Calculated properties

r²SCAN+rVV10//rev-vdW-DF2 predicts that *MoCl4 → *MoCl3 + *Cl on NH*-precovered Mo(110), 7.1 NH* nm⁻² (cell cross-section 1.12 nm^2) (remark: the same calculation in rev-vdW-DF2 missed its lab check on clean surfaces' barriers; the layer has a lower arrangement that the search missed; the barrier may be far too high, as the path may not begin at the reactant's lowest pose; the layer rearranges into a higher form than its reference, and a lower one may exist; the search may have missed a lower arrangement of the layer) has an energy of the activated complex relative to the reactant in the gas phase of -4.61 eV and a transition-state destabilization relative to the clean surface, both energies referenced to the gas (positive = less stable) of 1.12 eV.
RPBE//rev-vdW-DF2 gives the reaction Ru(C2H5)Cp(CO)2* → Ru(C2H4)Cp(CO)2* + H* on Ru(0001) precovered with 7.5 NH per nm² (cell cross-section 1.59 nm^2) an energy of the activated complex relative to the reactant in the gas phase of 2.42 eV and a transition-state destabilization relative to the clean surface, both energies referenced to the gas (positive = less stable) of 1.78 eV.
r²SCAN+rVV10//rev-vdW-DF2 predicts that Si2H6* → SiH3SiH2* + H* on acac-precovered Rh(111) (1.9 acac/nm²) (1.57 nm² cell, acac: acetylacetonate) (remark: the same calculation in rev-vdW-DF2 missed its lab check on clean surfaces' barriers; any barrier to entering the layer is left out; the saddle is mainly another motion than the bond's breaking; the slab's lower magnetic state isn't used) has an energy of the activated complex relative to the reactant in the gas phase of 0.02 eV.